First-principles data

At the PBE0-D3(BJ) level, gaseous [GaCl2(OMe)]2 shows a coordination bond length Ga-Cl, central atom to ligand of 2.122 Å, a coordination bond length Ga-O, central atom to ligand of 1.908 Å, an IAO net atomic charge on the central gallium atom of 0.95 e, a Bader charge of the central Ga atom of 1.79 e and a d(M···M), M = central atom of 2.890 Å. According to rev-vdW-DF2, BH on the (110) surface of tungsten has a shortest B-W distance (adsorbate B, surface W) of 2.18 Å and a d(B–H) in the adsorbate of 1.21 Å. According to ωB97M(2)//PBE0-D3(BJ), the gas-phase reaction Cu(iPrCp) → Cu + iPrCp (remark: not checked against measurements) has a bond dissociation energy at 298 K (as an enthalpy) of 241.8 kJ mol⁻¹. At the PBEsol + Kubo-Greenwood level, C atoms dispersed at random in the lattice interstices of Co (cobalt) (P63/mmc) (12.0 per 100 host sites, ferromagnetic initial configuration, static lattice, directionally averaged) (remark: not checked against measurements; functionals differ widely on it) shows a single-spin-channel residual resistivity ρ_0 (spin parallel to the initial magnetisation) of 75 μΩ·cm and a residual resistivity ρ_↓ of the spin channel antiparallel to the initial magnetic moments of 120 μΩ·cm. According to PBEsol ΔSCF on r2SCAN+rVV10 geometries, a Hf atom (in Cl3Hf; bonded to 3 Cl, and to 2 O of the surface) of the adsorbed product of the step O-H* + HfCl4 → O-HfCl3* + HCl on α-cristobalite SiO2(101) surface with 4.9 single silanol groups per nm² (at a coverage of 0.61/nm²) (remark: not checked against measurements; the product may have lower forms; less sure for a transition metal in a compound) has a Hf 4f7/2 BE shift from Hf with 4 bonded Cl neighbors in HfCl4 vapor of -1.05 eV. At the a collision-limit estimate on ωB97M-V//PBE0-D3(BJ) level, the gas-phase reaction TiFCl3 → TiFCl2 + Cl (remark: not checked against measurements) shows an upper limit of log10 k∞ (k∞ in s⁻¹) at 200 °C of -22.0, an upper limit of log10 k∞ (k∞ in s⁻¹) at 300 °C of -15.2 and an upper limit of log10 k∞ (k∞ in s⁻¹) at 400 °C of -10.4. At the r2SCAN ΔSCF level, an O atom (neighbours Ga at 1.88 Å (which has 4 O), Ga at 1.90 Å (4 O), Zn at 1.96 Å (4 O); 3.41 Å from the defect) at an O vacancy holding one H (charge +1; as H on metal; the missing O was bonded to 1 In, 1 Ga and 2 Zn; nearest metals Ga at 1.8 Å, Zn at 1.9 Å, In at 2.4 Å, Zn at 2.6 Å and Ga at 3.6 Å) in a-In–Ga–Zn–O with cation ratio In:Ga:Zn = 1:3:2 (remark: not checked against measurements; a learned potential made the glass; without the cell's charged background, about 0.2 eV higher per unit of positive charge) shows an oxygen 1s core-level binding energy minus its mean value in the film without defects of -0.53 eV. According to r2SCAN+rVV10, the reaction Ga (adatom) + Si (top layer) → Ga (top layer) + Si (adatom) (an adatom's exchange into the top layer) on clean strained Si(001)-(2×1), ε_∥ = −3.0% (2.22 nm² surface cell) (remark: a bare dimer is flat rather than buckled in some state; a structure isn't fully relaxed) has a zero-point energy difference between transition state and initial state of -0.03 eV. At the r2SCAN with a full core hole level, the O atom (of those within 4 Å) whose 1s level changes most at an O vacancy (charge 0) in a-In–Ga–Zn–O with cation ratio In:Ga:Zn = 1:1:4 (remark: such values missed their lab check; a learned potential made the glass; some sites may ionize in a larger cell; some sites include a lasting rearrangement of the glass) shows an average defect-induced shift in the oxygen K-edge absorption onset over 16 sites, each referenced to the same atom without the defect of -0.25 eV, a displacement of the oxygen K-edge absorption threshold energy from the same atom's defect-free value, minimum over 16 sites of -0.70 eV, a displacement of the oxygen K-edge absorption threshold energy from the same atom's defect-free value, maximum over 16 sites of 0.30 eV, a standard deviation (1σ) of the O K-edge absorption onset shift over 16 sites of 0.28 eV, a shift in the O K-edge absorption threshold from that of the same atom with no defect, average of the 4 sites with bonds to 1 gallium and 3 zinc atoms of -0.12 eV and a shift of the onset of the O K-edge absorption (relative to the same atom without the defect, mean over the 4 sites where it's bonded to 4 Zn) of -0.34 eV. According to transition-state theory on r2SCAN+rVV10, the reaction H2S(g) → SH* + H* (dissociative adsorption) at the two atoms of one dimer (bare Si and bare Si) on otherwise Cl-covered Si(001)-2×1 (2.36 nm² cell) (remark: this method missed its lab check on barriers) has a log₁₀ of the first-order rate constant for reaction from the adsorbed state, in s⁻¹, at 400 °C of 11.5, a log₁₀ of the first-order rate constant for reaction from the adsorbed state, in s⁻¹, at 600 °C of 11.8, a log₁₀ of the first-order rate constant for reaction from the adsorbed state, in s⁻¹, at 800 °C of 12.0 and a log₁₀ of the first-order rate constant for reaction from the adsorbed state, in s⁻¹, at 1000 °C of 12.1. At the transition-state theory on r2SCAN+rVV10 (no better than guessing on published processes) level, the initial uptake of tricarbonyl(trimethylenemethane)ruthenium after the inhibitor bis(dimethylamino)dimethylsilane (100 Pa; a full layer wherever it stays) on bare Co(0001) versus methylated amorphous SiO2 (SiOCH model) with 2.8 Si-CH3 per nm² and 1.4 OH per nm² (precursor supplied at 10 Pa) (remark: this method missed its lab check on sticking probabilities; first steps on ideal surfaces, not a film's selectivity; one patch of a glass that a learned potential made; the limits are for a further step that takes 1 s or no time; the slab may have a lower form; this approach missed its lab check on selectivity; uptake on Co(0001) may be too high; uptake on SiOCH may be too high) shows a log10 uptake-rate ratio, Co(0001) over SiOCH, at 150 °C (lower bound) of 20.5 and an upper end of the range of log10(rate on Co(0001) / rate on SiOCH) for uptake at 150 °C of 21.8. According to r2SCAN+rVV10//rev-vdW-DF2, the dissociation of adsorbed CHOH into adsorbed HCO and H on the Al/Ni-terminated NiAl(110) surface (remark: the same calculation in rev-vdW-DF2 missed its lab check) has an E_a from the adsorbed reactant of 0.67 eV. At the ωB97M-V//ωB97X-D3(BJ) level, anion dissociation (CH2CHO⁻ → CHCHO⁻ + H, gas phase) (parent molecule: vinoxy radical) (remark: not checked against measurements) shows a dissociation energy at 0 K of 4.71 eV. At the r2SCAN on PBEsol geometries level, randomly placed interstitial O atoms in Ni2Al3 (P-3m1) (3.0 per 100 lattice sites, begun on the site that a DFT search chose) (remark: the interstitials may not be on their most stable site; many interstitials left their starting site) shows a rough proportion of the projected density of states (PDOS) at the Fermi energy due to aluminum of 16 %, a rough proportion of the projected density of states (PDOS) at the Fermi energy due to nickel of 83 % and a rough proportion of the projected density of states (PDOS) at the Fermi energy due to oxygen of 2 %. At the optB88-vdW on rev-vdW-DF2 geometries level, an ordered monolayer of the thiol C11H22S (R-SH → RS* + H*, R = undec-10-enyl, H* on a surface anion) on bare (0001) surface of α-Al2O3 (1-molecule cell, 2.56 molecules/nm²) (remark: not checked against measurements) shows a monolayer formation energy per molecule from the uncoated substrate and the vapor (negative values favorable) of -2.72 eV. According to GGA-PBEsol, interstitial O in a stack of amorphous SiO2 between TaN(001) electrodes with 4.0 more O per nm² (2.0 Å from the electrode's outer plane at interface 1, 8.0×10¹³ per cm²) (remark: one site in one model) has an electrons donated by the defect to the electrode (Bader) of -0.93 and an atoms-in-molecules (AIM) net charge on the oxygen atom of -1.36 e.